formula, case, method, remark, result
gaseous ReO(OH)⁻, anion of: hydroxooxorhenium, ωB97M-V//ωB97X-D3(BJ), -, ground-state 2S + 1 value 2
gaseous Pd(O2CH)2⁺, cation of: bis(formato)palladium, ωB97M-V//ωB97X-D3(BJ), -, ground-state 2S + 1 value 2
gaseous W(CO)4(PF3)⁻, anion of: tetracarbonyl(trifluorophosphine)tungsten, ωB97M-V//ωB97X-D3(BJ), -, ground-state 2S + 1 value 2
gaseous IrFCl2⁺, cation of: dichlorofluoroiridium, ωB97M-V//ωB97X-D3(BJ), a ground state's spin is unsure, ground-state 2S + 1 value 2
gaseous Ir(MeCp), -, ωB97M-V//ωB97X-D3(BJ), -, 2S + 1 of the lowest-energy spin state 3
gaseous Rh(Me-amd)(cod)⁻, "anion of: (1,5-cyclooctadiene)(N,N'-dimethylacetamidinato)rhodium", ωB97M-V//ωB97X-D3(BJ), the ion is at best metastable, ground-state 2S + 1 value 2
gaseous SeMe⁺, cation of: methylselenium, ωB97M-V//ωB97X-D3(BJ), -, ground-state 2S + 1 value 3
gaseous Sb(OEt)2⁻, anion of: diethoxoantimony, ωB97M-V//ωB97X-D3(BJ), -, ground-state 2S + 1 value 1
gaseous Mn(mmp)2, mmp: 1-methoxy-2-methyl-2-propoxo, ωB97M-V//PBE0-D3(BJ), -, spin multiplicity of the lowest-energy spin state 6
gaseous P(CF3)2⁺, "rearranged, cation of: bis(trifluoromethyl)phosphorus", ωB97M-V//ωB97X-D3(BJ), -, ground-state 2S + 1 value 1
gaseous Fe(C4H6)(CO)3, C4H6: butadiene, ωB97M-V//PBE0-D3(BJ), -, spin multiplicity of the lowest-energy spin state 1
gaseous MnCp⁻, anion of: (cyclopentadienyl)manganese, ωB97M-V//ωB97X-D3(BJ), -, ground-state 2S + 1 value 6
gaseous RuMe(CO)⁺, cation of: carbonyl(methyl)ruthenium, ωB97M-V//ωB97X-D3(BJ), -, ground-state 2S + 1 value 3
gaseous IrF, -, ωB97M-V//PBE0-D3(BJ), spin-orbit coupling is treated only roughly, spin multiplicity of the lowest-energy spin state 3
gaseous Al(CF3), name: (trifluoromethyl)aluminium, ωB97M-V//ωB97X-D3(BJ), -, ground-state 2S + 1 value 1
gaseous PdO2, name: palladium dioxide, ωB97M-V//ωB97X-D3(BJ), a ground state's spin is unsure; spin-contaminated, ground-state 2S + 1 value 3
gaseous Sn(OAc)2, -, ωB97M-V//PBE0-D3(BJ), -, spin multiplicity of the lowest-energy spin state 1
gaseous S(O)H⁺, cation of: hydridooxosulfur, ωB97M-V//ωB97X-D3(BJ), -, ground-state 2S + 1 value 1
gaseous Ir(C2H4)⁻, anion of: (ethylene)iridium, ωB97M-V//ωB97X-D3(BJ), a ground state's spin is unsure; spin-contaminated, ground-state 2S + 1 value 1
gaseous IrCp(PMe3), name: (cyclopentadienyl)(trimethylphosphine)iridium, ωB97M-V//ωB97X-D3(BJ), -, ground-state 2S + 1 value 3
gaseous InCl(OH2), name: aquachloroindium, ωB97M-V//ωB97X-D3(BJ), -, ground-state 2S + 1 value 1
gaseous W(CO)2(NO)⁺, cation of: dicarbonyl(nitrosyl)tungsten, ωB97M-V//ωB97X-D3(BJ), -, ground-state 2S + 1 value 1
gaseous RhCl(NH2)⁻, anion of: amidochlororhodium, ωB97M-V//ωB97X-D3(BJ), -, ground-state 2S + 1 value 3
gaseous Al(OH2), name: aquaaluminium, ωB97M-V//ωB97X-D3(BJ), a structure keeps a stray imaginary mode; the neutral has a lower form, ground-state 2S + 1 value 2
gaseous RuOF4, -, ωB97M-V//ωB97X-D3(BJ), -, 2S + 1 of the lowest-energy spin state 1
gaseous RuI(CO)⁻, anion of: carbonyliodoruthenium, ωB97M-V//ωB97X-D3(BJ), -, ground-state 2S + 1 value 3
gaseous HfF2⁻, anion of: hafnium difluoride, ωB97M-V//ωB97X-D3(BJ), -, ground-state 2S + 1 value 2
gaseous FeF2(CO)4⁺, cation of: tetracarbonyldifluoroiron, ωB97M-V//ωB97X-D3(BJ), a ground state's spin is unsure, ground-state 2S + 1 value 6
gaseous TiH3, -, ωB97M-V//PBE0-D3(BJ), -, spin multiplicity of the lowest-energy spin state 2
gaseous HfMeCl, name: chloro(methyl)hafnium, ωB97M-V//ωB97X-D3(BJ), -, ground-state 2S + 1 value 1
gaseous TaOBr2⁺, cation of: dibromooxotantalum, ωB97M-V//ωB97X-D3(BJ), -, ground-state 2S + 1 value 1
gaseous Ir(dmamp)3, dmamp: 1-dimethylamino-2-methyl-2-propoxo, ωB97M-V//PBE0-D3(BJ), -, spin multiplicity of the lowest-energy spin state 1